DFT results

## HCHO* → CH2* + O*, Rh(111), 2.5 Me-amd nm⁻² precoverage, 1.57 nm² cell, Me-amd: N,N'-dimethylacetamidinate
harmonic transition-state theory on rev-vdW-DF2 results
remark: this method missed its lab check on clean surfaces' barriers
log10 of the rate constant of the forward reaction in s⁻¹ at 200 °C: 1.4
log10 of the rate constant of the forward reaction in s⁻¹ at 300 °C: 3.4
log10 of the rate constant of the forward reaction in s⁻¹ at 400 °C: 4.9
log10 of the backward rate constant in site⁻¹ s⁻¹ at 300 °C and unit coverages: 0.7

## MgO (Fm-3m, #225), pair made of O-site F and O-site F (F_O–F_O), charge +1, spin 1/2, about D2h symmetry, nucleus: O with 6 Mg at 2.09 to 2.12 Å, 3.64 Å from the atom with the most spin, mean of 8 alike
DD-PBE0 on HSE06 geometries results
remark: this charge is never the stable one
isotropic ¹⁷O hyperfine constant A_iso: -12.9 MHz
anisotropic part b of the ¹⁷O hyperfine interaction (A∥ = a_iso + 2b): -0.35 MHz
local spin population from Voronoi analysis: 0.004 electrons

## clean cobalt (0001) surface, ordered monolayer of the thiol C12H10S (R-SH → RS* + ½ H2, R = biphenyl-4-yl), 4.76 molecules per nm², 2 per cell
r²SCAN+rVV10 on rev-vdW-DF2 geometries results
remark: not checked against measurements
reaction energy per molecule relative to the uncoated surface and gas-phase molecules (negative = favorable): -2.36 eV
work function of the bare surface: 5.11 eV

## 2×1-reconstructed Si(001), otherwise H-terminated, reaction In(CH3)3(g) → In(CH3)2* + CH3* (dissociative adsorption) at neighbouring atoms of two dimers in one row (bare Si and bare Si), 2.36 nm² cell
r²SCAN+rVV10 results
remark: not checked against measurements
reaction energy ΔE, separated reactants → product: -3.26 eV

## zinc-blende AlAs (F-43m), interstitial Ti, in the lowest form on its migration path
HSE06 hybrid DFT results
remark: not checked against measurements
diagonal component of the isotropic elastic dipole tensor, P11 = P22 = P33 (charge state +1, EF at VBM, positive for lattice expansion): 4.0 eV

## reaction S(O)2(OH)(OOH) + SiH3(GeH3) → H2SO4 + GeH2(OH)(SiH3) in aqueous solution, undissociated molecules at 1 mol/L in pure water, no explicit solvent
r²SCAN-D4/SMD//B3LYP-D4 results
remark: checked against only a few measurements
ΔG_rxn at 25 °C: -360.9 kJ mol⁻¹

## the gas-phase ion-pair formation e⁻ + AlCl2(NMe2) → AlCl2⁻ + NMe2⁺ (rearranged) + e⁻
ωB97M-V//ωB97X-D3(BJ) results
remark: not checked against measurements
thermodynamic threshold (T = 0 K): 7.38 eV

## third transition state in the aqueous cleavage of the Ge-O bond of Ge(OH)3-OSiH3 (a cluster model of SiGe's oxide) by acid hydrolysis with H3O⁺, 6 further explicit waters, etchant at 1 mol/L, associative path; at this point: Ge-O breaks and 2 H transfers
B3LYP-D4/C-PCM results
Ge–O(leaving group) distance: 2.107 Å
absolute value of the imaginary frequency: 370 1/cm

## near-surface S migration away from the bulk at stepped Ru(10-15), 1.0 S atoms/nm², from its most stable site up to 2.15 Å deep to that on the surface
rev-vdW-DF2 results
remark: not checked against measurements; a host atom moved far off its site; metastable, as a structure with a displaced host atom lies lower; the saddle leads to a state with a displaced host atom
overall activation barrier Ea (not ZPE-corrected): 0.73 eV
zero-point energy (ZPE) contribution to the activation barrier: -0.02 eV
pre-exp. factor (300 °C): 5.7e+12 s⁻¹

## Zn-S bond breaking by OH⁻(aq) in ZnS modeled as a Zn(OH)(H2O)2-SH cluster, 3 further explicit waters, etchant at 1 mol/L, hydrolysis
ωB97M-V/C-PCM//B3LYP-D4 results
remark: this method missed its lab check; includes the metal's uptake of water; the metal may hold too few waters
relative Gibbs energy of the pre-reactive complex (25 °C, separated reactants as zero): -55.5 kJ mol⁻¹
G(TS) − G(separated reactants) at 25 °C for forming Zn-O and breaking Zn-S: 10.3 kJ mol⁻¹
relative free energy of the product complex (PC) at 25 °C, with the sum of the isolated reactants set to zero: -3.7 kJ mol⁻¹

## a-InGaZnO (In:Ga:Zn = 1:3:6), 11 O atoms (those within 4 Å of the defect) at interstitial H (charge -1; as H on metal; nearest metals Zn at 1.7 Å, Zn at 1.8 Å, Zn at 1.9 Å, Zn at 2.4 Å and Ga at 3.1 Å)
r2SCAN meta-GGA results
remark: not checked against measurements; a learned potential made the glass; usually not the lowest form at this charge; includes a lasting rearrangement of the glass; without the cell's charged background, about 0.2 eV higher per unit of positive charge
mean O 1s ΔBE (initial state, same atoms, defective minus defect-free): -0.14 eV

## non-crystalline In-Ga oxide of metal composition In:Ga = 1:1, O atom (bonded to 2 In and 1 Ga; 3.53 Å from the defect) at interstitial H (charge -1; as H on metal; nearest metals In at 1.8 Å, In at 2.0 Å, Ga at 3.1 Å, Ga at 3.5 Å and Ga at 3.7 Å)
HSE06 on r²SCAN geometries results
remark: such values missed their lab check; a learned potential made the glass; usually not the lowest form at this charge
C_Q(¹⁷O): 6.45 MHz